PBEsol+DMFT run on Mn3BeTe4 [P-4m2] finished: maximum long-time d-shell magnetic moment in the paramagnetic phase = 4.798 μ_B, largest instantaneous d-electron local moment = 4.819 μ_B
PBEsol+DMFT run on PtVSe4 [C2/m] finished: maximum long-time d-shell magnetic moment in the paramagnetic phase = 1.481 μ_B, largest instantaneous d-electron local moment = 2.237 μ_B, effective mass enhancement = 2.765
PBEsol+DMFT run on Cr5CsSe8 [C2/m], 1.5 GPa finished: maximum long-time d-shell magnetic moment in the paramagnetic phase = 3.192 μ_B, largest instantaneous d-electron local moment = 3.404 μ_B
PBEsol+DMFT run on TiMoS2Te2 [P3m1] finished: maximum long-time d-shell magnetic moment in the paramagnetic phase = 0.136 μ_B, largest instantaneous d-electron local moment = 1.779 μ_B